NiPd(BO3)2 (space group R-3) was studied in r2SCAN+U, where its magnetic moment per atom equals 0.00 μB per atom. NiZr3S6 (space group P-31c) was studied in r²SCAN, where its magnetic moment per atom equals 0.00 μB per atom. FeIr2Pd (space group R-3m) was studied in r²SCAN, where its magnetic moment per atom equals 0.77 μB per atom. Within r2SCAN+U+rVV10, CsHgNiCl6 (space group C2) is found to have a magnetic moment per atom of 0.00 μB per atom. KNi3AlSi3O10(OH)2 (space group P1) was studied in r2SCAN+U, where its magnetic moment per atom equals 0.27 μB per atom. Tl2AgCuF8 (space group P-1) was studied in r²SCAN, where its magnetic moment per atom equals 0.00 μB per atom. MnGeO2 (space group P21) was studied in r2SCAN+U+rVV10, where its magnetic moment per atom equals 0.00 μB per atom. KVO2Cl (space group P21/m) was studied in r2SCAN+U, where its magnetic moment per atom equals 0.20 μB per atom. Within r2SCAN+U, Cr2Si2O7 (space group C2/m) is found to have a magnetic moment per atom of 0.00 μB per atom. K2YCrSe4 (space group P2/m) was studied in r2SCAN+rVV10, where its magnetic moment per atom equals 0.00 μB per atom. Hf2Mo3Cr (space group R-3m) was studied in r²SCAN, where its magnetic moment per atom equals 0.00 μB per atom. Within r²SCAN, LiCdZn2F8 (space group C2/m) is found to have a magnetic moment per atom of 0.08 μB per atom. Within r²SCAN, Mn5Pt6Cu (space group Immm) is found to have a magnetic moment per atom of 0.00 μB per atom. Fr2KAgF6 (space group Fm-3m) was studied in r²SCAN, where its magnetic moment per atom equals 0.00 μB per atom. Within r²SCAN, CrFeP (space group P21/m) is found to have a magnetic moment per atom of 0.00 μB per atom. Within r²SCAN, ScTiIn2 (space group P4/mmm) is found to have a magnetic moment per atom of 0.00 μB per atom. Within r²SCAN, Fe3Pd5 (space group Cmmm) is found to have a magnetic moment per atom of 1.44 μB per atom. CoIn2TeO8 (space group Cmmm) was studied in r2SCAN+U, where its magnetic moment per atom equals 0.00 μB per atom. Within r²SCAN, Ba3CaOs2O9 (space group P-3m1) is found to have a magnetic moment per atom of 0.00 μB per atom. Rb2MnPdBr6 (space group Fm-3m) was studied in r2SCAN+U+rVV10, where its magnetic moment per atom equals 0.30 μB per atom. Within r²SCAN, Li4GaOsO6 (space group C2) is found to have a magnetic moment per atom of 0.00 μB per atom. Within r2SCAN+rVV10, CsIrHBr6 (space group P1) is found to have a magnetic moment per atom of 0.00 μB per atom. NiPd3 (space group P63/mmc) was studied in r²SCAN, where its magnetic moment per atom equals 0.53 μB per atom. Within r²SCAN, PaPSe (space group I4/mmm) is found to have a magnetic moment per atom of 0.00 μB per atom.